First-principles data

[OFR2] Pt₂Pd₂Ni₂AlGa (Pmmm, #47), SL with (m, n) = (2, 2): density of states within about 0.4 eV of the Fermi level = 0.749 states/eV per atom, spin polarisation near the Fermi level = -30.66 %, largest spin moment on one atom = 0.513 μB
[AM05] ReSTe (F-43m): theoretical band gap = 0.0 eV
[r2SCAN meta-GGA] V₂Cu₂AlIn (P4mm, #99), SL with (m, n) = (1, 1): density of states within about 0.4 eV of the Fermi level = 0.532 states/eV per atom
[DFT (PBEsol)] Mo₂Ni₃Pt₃ (R3̄m, #166), SL with (m, n) = (1, 1): density of states within about 0.4 eV of the Fermi level = 1.307 states/eV per atom, spin polarisation near the Fermi level = 10.56 %, shear modulus (Hill average) = 100.6 GPa, Young's modulus (Hill average) = 267.6 GPa, Poisson's ratio (Hill average) = 0.330, longitudinal speed of sound in a polycrystal = 5.198 km/s
[LAK] Mn₂CoGa (F4̄3m, #216) (remark: doubtful: the run may have ended in a false, metastable or unconverged electronic or spin state): volume = 14 Å³/atom
[GAM] FeNi₄Pt (Amm2, #38) (remark: doubtful: it includes the strain energy of another functional's geometry): energy of formation = -0.1 eV/atom
[DFT-LDA] HfBiTe, sheet, two layers, parallel, Te over Te: density of states within about 0.2 eV of the Fermi level = 0.432 states/eV per atom, binding energy of the two layers = 0.410 J/m²
[r2SCAN meta-GGA] WPtCu (P4/nmm): volume = 14 Å³/atom
[r2SCAN meta-GGA] Cu₄SnGeS₂Te₄ (Pmm2, #25), SL with (m, n) = (1, 1): theoretical band gap = 0.0 eV
[DFT-LDA] AlInSe2 (P4/mmm), 1 + 1 superlattice: theoretical band gap = 0.0 eV
[DFT (PBEsol)] Y2SnGe (Amm2), 3 + 3 superlattice: density of states within about 0.4 eV of the Fermi level = 0.533 states/eV per atom
[r2SCAN meta-GGA] inverse perovskite Sr₃SnO: lattice constant a = 5.146 Å, density = 4.844 g/cm³, mean distance to the nearest neighbour = 2.786 Å, mean distance from Sr to its 2 nearest neighbours = 2.573 Å; vs measured: a = 5.12 Å (perovskite type, X-ray diffraction), density 4.78 g/cm³ (perovskite type)
[PBEsol+DMFT] CrFeIr₂ (Pmm2, #25), SL with (m, n) = (1, 1): largest lasting moment of a d shell in the paramagnet = 0.464 μB, largest instantaneous moment of a d shell = 2.022 μB, mass enhancement of the quasiparticles = 1.376
[r2SCAN+D3(BJ)] TaNbSe2S2 (Pm), 2 + 2 superlattice: mean distance from Ta to its 6 nearest neighbours = 2.528 Å, mean distance from Nb to its 6 nearest neighbours = 2.535 Å
[MACE-MPA-0 (machine-learned potential)] MnFeNi₄GaSi (P4/mmm, #123), SL with (m, n) = (1, 1): elastic constant C44 = 103.2 GPa, highest zone-centre vibration of the computed cell = 293.1 cm⁻¹, Poisson's ratio (Hill average) = 0.319, longitudinal speed of sound in a polycrystal = 5.762 km/s, transverse speed of sound in a polycrystal = 2.970 km/s, elastic Debye temperature = 436.2 K
[BEEF-vdW] Ba₂Ga₆SiGe (Aem2, #39), SL with (m, n) = (2, 2) (remark: doubtful: it includes the strain energy of another functional's geometry): energy of formation = -0.4 eV/atom